r2SCAN predicts that Sm2Fe5Co12C in C2/m (remark: 4f moments left out) has a maximum on-site magnetic moment of 2.91 μB, a μ_0M of 1.50 T, an absolute spin polarisation at the Fermi level of 53 % and a magnetic energy difference ΔE = E_other − E_FM (lowest-energy other order) of 77 meV per magnetic atom. r2SCAN predicts that La₃Si in Pnma, #62 (remark: the magnetic order is undecided) has a maximum on-site magnetic moment of 0.15 μB, a μ_0M of 0.09 T, an absolute spin polarisation at the Fermi level of 9 % and a magnetic energy difference ΔE = E_other − E_FM (lowest-energy other order) of 0.0 meV per magnetic atom.